Relaxed structures from a DFT study of Ag on Si's site at the 30° Shockley partial in Si (Fd-3m)

They can include metastable forms and reference structures, such as a clean host or a free molecule. Learned potentials proposed many of the starting structures, and made any amorphous part.

The defect in the dipole's cell (AgSi575, charge -1), relaxed in r2SCAN:
576
Lattice="20.5541 -18.8822 0.9265 19.5229 18.8822 -0.7957 0 0 15.3992" pbc="T T T"
Si 11.984 6.648 -0.264
Si 11.993 9.027 -0.306
Si 27.567 9.819 -0.275
Si 25.379 6.673 -0.181
Si 25.36 9.021 -0.189
Si 14.234 9.807 -0.195
Si 14.26 12.173 -0.174
Si 16.549 3.531 -0.081
Si 23.22 3.531 -0.07
Si 16.498 5.887 -0.147
Si 23.169 5.884 -0.126
Si 18.724 6.667 -0.121
Si 18.706 9.024 -0.137
Si 20.929 9.807 -0.136
Si 20.939 12.164 -0.107
Si 16.501 12.952 -0.114
Si 23.159 12.951 -0.135
Si 23.195 15.307 -0.07
Si 21.014 2.741 -0.043
Si 16.561 15.312 -0.043
Si 18.802 16.106 -0.02
Si 12.379 -0.413 0.142
Si 18.914 -0.399 0.086
Si 25.518 -0.408 0.108
Si 14.55 0.387 0.071
Si 21.118 0.386 0.067
Si 19.051 -2.753 0.186
Si 12.423 -2.781 0.266
Si 25.748 -2.753 0.281
Si 28.093 -6.664 0.426
Si 10.289 -6.038 0.43
Si 10.285 -3.729 0.434
Si 8.049 -6.731 0.549
Si 30.369 -3.534 0.536
Si 30.344 -5.895 0.563
Si 5.879 -2.773 0.667
Si 32.614 -2.741 0.849
Si 5.953 -0.392 0.845
Si 3.789 0.411 0.934
Si 39.544 -0.407 1.055
Si 37.348 0.393 1.099
Si 4.062 2.765 1.159
Si 6.331 3.531 1.243
Si 32.794 -0.387 1.253
Si 6.375 5.895 1.322
Si 33.099 3.593 1.408
Si 33.124 5.932 1.462
Si 8.624 6.646 1.526
Si 30.889 2.848 1.613
Si 28.697 6.692 1.58
Si 28.687 9.035 1.614
Si 10.884 9.815 1.607
Si 9.186 -0.626 1.715
Si 10.948 2.693 1.684
Si 13.135 5.878 1.688
Si 26.498 5.881 1.725
Si 15.357 9.027 1.742
Si 24.252 9.802 1.744
Si 13.172 3.515 1.767
Si 26.542 3.524 1.759
Si 19.84 5.881 1.812
Si 15.367 6.665 1.763
Si 22.056 6.666 1.799
Si 22.036 9.018 1.786
Si 17.589 9.809 1.785
Si 17.608 12.168 1.813
Si 24.254 12.15 1.771
Si 19.837 12.954 1.827
Si 28.778 -0.401 1.931
Si 17.676 2.742 1.867
Si 24.336 2.744 1.858
Si 19.892 3.526 1.871
Si 19.89 15.311 1.897
Si 22.114 16.11 1.878
Si 15.595 -0.403 2.045
Si 22.224 -0.405 2.011
Si 11.246 0.367 2.038
Si 17.799 0.389 2.009
Si 24.408 0.391 1.998
Si 17.955 -16.12 2.079
Si 20.182 -15.322 2.069
Si 20.235 -12.964 2.145
Si 20.176 -3.54 2.123
Si 15.726 -2.757 2.131
Si 22.391 -2.757 2.134
Si 15.812 -12.167 2.192
Si 22.465 -12.179 2.166
Si 15.817 -9.817 2.223
Si 22.484 -9.82 2.2
Si 18.033 -9.031 2.19
Si 18.013 -6.678 2.181
Si 24.708 -6.679 2.235
Si 13.57 -5.911 2.24
Si 20.23 -5.894 2.176
Si 13.528 -3.557 2.192
Si 26.9 -3.53 2.246
Si 30.852 0.589 2.235
Si 11.384 -9.076 2.336
Si 24.717 -9.041 2.252
Si 26.94 -5.893 2.321
Si 9.171 -2.886 2.325
Si 29.129 -2.717 2.338
Si 29.201 -9.854 2.416
Si 11.375 -6.736 2.364
Si 31.465 -6.697 2.507
Si 6.943 -5.957 2.493
Si 6.962 -3.618 2.542
Si 33.707 -5.916 2.674
Si 33.759 -3.55 2.749
Si 7.257 0.366 2.694
Si 36.021 -2.778 2.821
Si 2.718 -0.404 2.85
Si 0.527 0.4 2.897
Si 36.281 -0.42 3.021
Si 34.111 0.377 3.094
Si 7.476 2.706 3.151
Si 34.19 2.757 3.284
Si 32.021 6.708 3.407
Si 9.746 3.432 3.54
Si 29.783 3.703 3.506
Si 9.752 5.824 3.486
Si 29.781 6.013 3.522
Si 11.99 6.639 3.593
Si 11.997 9.016 3.557
Si 27.581 9.805 3.567
Si 14.316 2.734 3.733
Si 27.642 2.757 3.692
Si 16.493 5.881 3.705
Si 23.177 5.885 3.722
Si 18.718 6.665 3.729
Si 25.389 6.672 3.657
Si 18.705 9.023 3.712
Si 25.366 9.023 3.655
Si 14.234 9.808 3.659
Si 20.929 9.809 3.713
Si 14.259 12.176 3.684
Si 20.945 12.166 3.74
Si 16.5 12.951 3.744
Si 23.166 12.957 3.709
Si 27.688 0.387 3.845
Si 21.018 2.742 3.807
Si 16.541 3.524 3.772
Si 23.225 3.532 3.778
Si 16.556 15.311 3.818
Si 23.216 15.313 3.774
Si 18.794 16.106 3.837
Si 18.935 -0.398 3.937
Si 25.512 -0.4 3.938
Si 21.129 0.388 3.926
Si 21.272 -16.115 3.986
Si 16.875 -15.319 4.029
Si 23.515 -15.32 4.017
Si 19.054 -2.752 4.037
Si 12.226 -0.431 4.049
Si 14.439 0.384 3.954
Si 16.912 -12.962 4.1
Si 23.573 -12.961 4.095
Si 19.132 -12.174 4.079
Si 19.143 -9.817 4.112
Si 21.367 -9.034 4.121
Si 21.35 -6.677 4.111
Si 16.902 -5.895 4.107
Si 23.576 -5.898 4.144
Si 16.848 -3.543 4.057
Si 23.524 -3.541 4.083
Si 12.417 -2.777 4.123
Si 25.744 -2.747 4.133
Si 25.816 -12.186 4.165
Si 12.506 -9.842 4.234
Si 25.843 -9.818 4.191
Si 14.71 -9.034 4.158
Si 14.692 -6.685 4.154
Si 28.084 -9.039 4.313
Si 28.093 -6.659 4.272
Si 10.246 -5.919 4.286
Si 10.227 -3.558 4.297
Si 30.342 -3.454 4.323
Si 8.046 -6.73 4.397
Si 30.334 -5.844 4.374
Si 5.92 -2.791 4.509
Si 6.133 -0.429 4.632
Si 32.633 -2.74 4.663
Si 3.927 0.393 4.737
Si 30.923 0.601 4.696
Si 39.5 -0.407 4.942
Si 32.984 -0.404 4.998
Si 37.309 0.395 4.997
Si 4.082 2.758 4.998
Si 6.345 3.522 5.077
Si 33.129 3.608 5.231
Si 6.384 5.891 5.164
Si 30.926 2.86 5.338
Si 33.136 5.946 5.308
Si 8.63 6.649 5.372
Si 10.875 9.846 5.446
Si 10.921 2.679 5.55
Si 13.128 5.862 5.545
Si 28.691 6.727 5.481
Si 28.685 9.061 5.489
Si 13.158 3.496 5.624
Si 26.538 3.548 5.616
Si 26.494 5.902 5.579
Si 15.361 6.657 5.615
Si 22.057 6.667 5.645
Si 15.357 9.02 5.592
Si 22.035 9.02 5.634
Si 17.59 9.803 5.635
Si 24.248 9.808 5.586
Si 24.248 12.153 5.621
Si 28.98 -0.357 5.697
Si 17.68 2.744 5.715
Si 24.339 2.747 5.709
Si 19.894 3.529 5.719
Si 19.841 5.883 5.66
Si 17.614 12.163 5.662
Si 19.843 12.953 5.674
Si 19.9 15.31 5.741
Si 22.127 16.109 5.72
Si 17.819 0.392 5.841
Si 17.953 -16.117 5.939
Si 20.181 -15.317 5.926
Si 15.626 -0.402 5.856
Si 22.241 -0.4 5.87
Si 24.436 0.393 5.856
Si 20.234 -12.959 5.998
Si 15.823 -12.157 6.039
Si 22.464 -12.171 6.019
Si 18.038 -9.026 6.042
Si 18.016 -6.673 6.036
Si 20.233 -5.89 6.03
Si 13.536 -3.558 6.042
Si 20.177 -3.535 5.976
Si 15.733 -2.756 5.976
Si 22.393 -2.752 5.989
Si 11.089 0.347 5.989
Si 15.822 -9.808 6.074
Si 22.488 -9.811 6.051
Si 24.722 -9.029 6.104
Si 24.718 -6.665 6.085
Si 13.577 -5.91 6.083
Si 26.921 -3.504 6.093
Si 11.387 -9.07 6.163
Si 11.38 -6.734 6.167
Si 26.953 -5.873 6.168
Si 29.159 -2.684 6.173
Si 29.202 -9.849 6.265
Si 31.444 -6.65 6.343
Si 6.938 -5.961 6.346
Si 9.145 -2.875 6.303
Si 6.945 -3.624 6.42
Si 33.695 -5.901 6.525
Si 33.736 -3.534 6.605
Si 2.784 -0.403 6.648
Si 7.091 0.395 6.649
Si 36 -2.768 6.674
Si 0.593 0.4 6.707
Si 36.176 -0.403 6.906
Si 9.14 -0.623 6.96
Si 33.977 0.419 6.993
Si 7.447 2.725 7.022
Si 34.162 2.782 7.141
Si 29.843 3.566 7.332
Si 9.744 5.832 7.339
Si 32.029 6.717 7.256
Si 9.73 3.443 7.397
Si 29.824 5.92 7.359
Si 11.983 6.65 7.437
Si 11.992 9.03 7.395
Si 27.567 9.825 7.424
Si 27.656 2.777 7.532
Si 25.371 6.697 7.497
Si 25.355 9.038 7.499
Si 14.234 9.808 7.503
Si 14.261 12.175 7.524
Si 27.846 0.428 7.629
Si 14.33 2.733 7.581
Si 16.548 3.531 7.621
Si 23.221 3.532 7.627
Si 16.499 5.887 7.554
Si 23.169 5.886 7.571
Si 18.724 6.668 7.58
Si 18.707 9.024 7.564
Si 20.93 9.809 7.565
Si 20.94 12.165 7.594
Si 16.503 12.952 7.585
Si 23.16 12.95 7.565
Si 23.195 15.307 7.631
Si 21.015 2.742 7.655
Si 16.564 15.311 7.656
Si 18.806 16.107 7.678
Si 21.289 -16.113 7.831
Si 12.376 -0.413 7.844
Si 18.921 -0.397 7.794
Si 25.636 -0.382 7.751
Si 14.547 0.386 7.775
Si 21.128 0.388 7.781
Si 16.863 -15.317 7.883
Si 23.529 -15.32 7.858
Si 23.581 -12.96 7.939
Si 19.132 -12.171 7.931
Si 16.848 -3.536 7.911
Si 23.542 -3.526 7.932
Si 19.057 -2.749 7.893
Si 16.91 -12.959 7.952
Si 25.823 -12.187 8.01
Si 19.148 -9.813 7.963
Si 25.847 -9.817 8.04
Si 14.709 -9.032 8.009
Si 21.373 -9.027 7.973
Si 14.686 -6.682 8.007
Si 21.362 -6.669 7.961
Si 16.897 -5.89 7.96
Si 23.589 -5.884 7.995
Si 12.423 -2.78 7.966
Si 25.768 -2.733 7.983
Si 12.495 -9.819 8.084
Si 28.093 -6.648 8.126
Si 10.289 -6.036 8.13
Si 10.285 -3.728 8.133
Si 28.085 -9.031 8.162
Si 8.049 -6.727 8.248
Si 30.326 -5.819 8.232
Si 30.325 -3.421 8.197
Si 5.88 -2.774 8.367
Si 32.61 -2.721 8.528
Si 5.951 -0.392 8.546
Si 3.787 0.411 8.636
Si 39.566 -0.407 8.751
Si 37.38 0.397 8.794
Si 32.868 -0.377 8.918
Si 4.063 2.766 8.859
Si 6.331 3.533 8.943
Si 6.376 5.899 9.023
Si 33.121 3.614 9.106
Si 33.138 5.951 9.162
Si 8.625 6.654 9.226
Si 30.906 2.905 9.29
Si 28.702 6.719 9.293
Si 28.69 9.056 9.32
Si 10.877 9.848 9.292
Si 9.184 -0.626 9.416
Si 10.948 2.693 9.384
Si 26.522 3.606 9.429
Si 13.135 5.879 9.387
Si 26.49 5.941 9.405
Si 15.357 9.03 9.442
Si 24.253 9.801 9.445
Si 24.348 2.753 9.549
Si 13.172 3.516 9.467
Si 19.841 5.881 9.512
Si 15.366 6.668 9.463
Si 22.058 6.666 9.499
Si 22.037 9.018 9.485
Si 17.589 9.81 9.485
Si 24.254 12.149 9.472
Si 17.607 12.17 9.514
Si 19.837 12.955 9.528
Si 28.839 -0.32 9.643
Si 17.679 2.743 9.567
Si 19.895 3.527 9.571
Si 19.888 15.312 9.598
Si 22.114 16.108 9.58
Si 15.596 -0.401 9.746
Si 22.299 -0.389 9.697
Si 11.242 0.366 9.739
Si 17.8 0.391 9.711
Si 24.514 0.401 9.681
Si 17.964 -16.116 9.781
Si 20.189 -15.317 9.77
Si 20.24 -12.959 9.846
Si 20.198 -3.527 9.827
Si 15.728 -2.755 9.833
Si 22.42 -2.741 9.844
Si 30.936 0.638 9.807
Si 15.825 -12.153 9.893
Si 22.47 -12.172 9.867
Si 15.826 -9.804 9.923
Si 22.492 -9.811 9.901
Si 18.042 -9.021 9.891
Si 18.024 -6.668 9.882
Si 24.722 -6.661 9.938
Si 13.572 -5.906 9.941
Si 20.243 -5.882 9.878
Si 13.529 -3.553 9.893
Si 11.389 -9.065 10.039
Si 24.724 -9.027 9.953
Si 26.954 -5.865 10.025
Si 26.924 -3.496 9.954
Si 9.17 -2.886 10.026
Si 29.201 -9.843 10.116
Si 11.377 -6.728 10.066
Si 29.139 -2.652 10.066
Si 31.45 -6.649 10.189
Si 6.944 -5.959 10.195
Si 6.962 -3.62 10.243
Si 33.703 -5.906 10.365
Si 33.751 -3.544 10.439
Si 7.255 0.365 10.395
Si 36.018 -2.774 10.513
Si 2.716 -0.404 10.554
Si 0.526 0.4 10.604
Si 36.315 -0.419 10.707
Si 34.154 0.374 10.781
Si 7.476 2.707 10.851
Si 34.193 2.753 10.984
Si 32.033 6.72 11.108
Si 9.746 3.434 11.239
Si 29.801 3.718 11.207
Si 9.751 5.826 11.183
Si 29.798 6.024 11.226
Si 11.992 9.03 11.243
Si 27.619 2.885 11.344
Si 11.987 6.649 11.284
Si 27.583 9.805 11.276
Si 14.316 2.735 11.432
Si 16.493 5.883 11.404
Si 23.179 5.885 11.42
Si 18.719 6.666 11.429
Si 25.391 6.675 11.365
Si 18.705 9.023 11.412
Si 25.366 9.024 11.36
Si 14.231 9.814 11.355
Si 20.93 9.809 11.414
Si 14.252 12.183 11.381
Si 20.945 12.166 11.441
Si 16.495 12.955 11.442
Si 23.167 12.952 11.412
Si 27.776 0.59 11.532
Si 21.025 2.743 11.503
Si 16.542 3.525 11.471
Si 23.232 3.532 11.475
Si 16.548 15.315 11.516
Si 23.216 15.31 11.476
Si 18.788 16.107 11.537
Si 18.956 -0.395 11.625
Si 21.159 0.39 11.606
Si 21.274 -16.113 11.688
Si 16.875 -15.317 11.728
Si 23.516 -15.318 11.718
Si 19.061 -2.748 11.735
Si 12.225 -0.43 11.748
Si 25.631 -0.34 11.655
Si 14.437 0.385 11.652
Si 16.916 -12.96 11.8
Si 23.576 -12.958 11.795
Si 19.136 -12.168 11.779
Si 19.151 -9.81 11.813
Si 21.376 -9.021 11.822
Si 21.368 -6.661 11.812
Si 16.906 -5.891 11.807
Si 23.597 -5.871 11.849
Si 16.853 -3.539 11.756
Si 23.576 -3.507 11.794
Si 12.416 -2.777 11.823
Si 25.818 -12.18 11.865
Si 12.513 -9.833 11.935
Si 25.848 -9.811 11.891
Si 14.716 -9.028 11.858
Si 14.696 -6.679 11.854
Si 25.811 -2.699 11.861
Si 28.087 -9.023 12.014
Si 28.104 -6.638 11.978
Si 10.245 -5.918 11.988
Si 10.226 -3.557 11.998
Si 8.047 -6.73 12.102
Si 30.34 -5.809 12.076
Si 30.338 -3.409 12.079
Si 5.919 -2.792 12.21
Si 30.946 0.519 12.189
Si 6.131 -0.43 12.334
Si 32.642 -2.742 12.359
Si 3.924 0.393 12.44
Si 39.489 -0.406 12.649
Si 33.002 -0.411 12.658
Si 37.294 0.394 12.707
Si 4.081 2.757 12.699
Si 6.344 3.522 12.776
Si 33.095 3.576 12.925
Si 6.384 5.89 12.863
Si 30.906 2.753 13.01
Si 33.125 5.92 13.006
Si 8.63 6.649 13.069
Si 10.877 9.843 13.141
Si 10.921 2.68 13.248
Si 13.126 5.868 13.239
Si 28.697 6.708 13.191
Si 28.688 9.047 13.195
Si 13.157 3.5 13.32
Si 26.538 3.547 13.332
Si 26.495 5.897 13.292
Si 15.36 6.66 13.313
Si 22.06 6.665 13.345
Si 15.355 9.023 13.289
Si 22.036 9.017 13.334
Si 17.588 9.805 13.334
Si 24.251 9.799 13.295
Si 24.249 12.147 13.325
Ag 29.022 -0.31 13.427
Si 17.683 2.744 13.412
Si 24.339 2.749 13.411
Si 19.898 3.527 13.417
Si 19.843 5.882 13.359
Si 17.611 12.165 13.36
Si 19.841 12.953 13.374
Si 19.895 15.311 13.44
Si 22.123 16.109 13.42
Si 15.631 -0.402 13.55
Si 17.826 0.392 13.529
Si 24.446 0.396 13.545
Si 17.948 -16.118 13.639
Si 20.177 -15.317 13.626
Si 22.251 -0.398 13.557
Si 20.234 -12.959 13.698
Si 15.813 -12.17 13.738
Si 22.465 -12.168 13.719
Si 22.493 -9.807 13.75
Si 18.034 -9.03 13.742
Si 18.015 -6.676 13.734
Si 20.233 -5.89 13.728
Si 13.535 -3.559 13.741
Si 20.182 -3.535 13.673
Si 15.732 -2.756 13.673
Si 22.399 -2.751 13.685
Si 11.089 0.348 13.688
Si 15.818 -9.818 13.773
Si 24.727 -9.02 13.803
Si 24.736 -6.652 13.787
Si 13.576 -5.912 13.783
Si 27.007 -3.456 13.826
Si 11.387 -9.074 13.865
Si 11.379 -6.736 13.867
Si 26.971 -5.839 13.875
Si 29.202 -9.849 13.962
Si 31.446 -6.658 14.038
Si 6.937 -5.961 14.049
Si 9.145 -2.875 14.003
Si 29.278 -2.67 14.022
Si 6.944 -3.624 14.121
Si 33.692 -5.901 14.229
Si 33.735 -3.535 14.307
Si 7.092 0.394 14.348
Si 35.993 -2.768 14.376
Si 2.777 -0.404 14.351
Si 0.583 0.399 14.412
Si 36.131 -0.401 14.613
Si 9.142 -0.623 14.659
Si 33.913 0.41 14.701
Si 7.447 2.725 14.721
Si 34.141 2.771 14.838
Si 29.825 3.466 15.025
Si 9.744 5.831 15.037
Si 32.013 6.689 14.953
Si 9.731 3.442 15.095
Si 29.819 5.846 15.057
Si 27.632 2.676 15.235
Si 27.695 0.31 15.35
Si 14.33 2.735 15.278
Si 21.285 -16.115 15.53
Si 16.847 -15.326 15.581
Si 23.525 -15.323 15.557
Si 23.579 -12.963 15.638
Si 19.124 -12.179 15.63
Si 16.842 -3.541 15.607
Si 23.529 -3.545 15.629
Si 16.901 -12.968 15.651
Si 25.821 -12.193 15.708
Si 19.142 -9.822 15.662
Si 25.845 -9.824 15.737
Si 14.7 -9.045 15.708
Si 21.366 -9.036 15.671
Si 14.68 -6.693 15.705
Si 21.353 -6.68 15.658
Si 16.891 -5.897 15.657
Si 23.578 -5.899 15.691
Si 12.486 -9.841 15.783
Si 28.082 -9.042 15.861
